DFT results

According to r2SCAN+U, the potassium chromium vanadium oxide KCrV3O5 in Pm has a calculated smallest valence-to-conduction band separation at the same k-point of 0.84 eV. According to rev-vdW-DF2, Pb3BiO4F in P4mm has a ΔH_f of -1.4 eV/atom. At the r2SCAN level, the sodium thallium scandium fluoride NaTl2ScF6 in Fm-3m shows a mean atomic volume of 16 Å³ per atom. According to r2SCAN+D4, C2Cl4N2S in P2_1/m has a net magnetization of 0.0 μB/atom.